First-principles data

Q: What does rev-vdW-DF2 give for AlClF adsorbed on the Al/Co termination of CoAl(110)?
A: The smallest bond length between Al of the adsorbate and Co of the surface is 2.24 angstrom, the minimum Al(ads)-Al(surf) bond distance is 3.01 angstrom, the smallest bond length between Cl of the adsorbate and Co of the surface is 2.42 angstrom, the intra-adsorbate Al–Cl bond length is 2.25 angstrom and the intra-adsorbate Al–F bond length is 1.66 angstrom.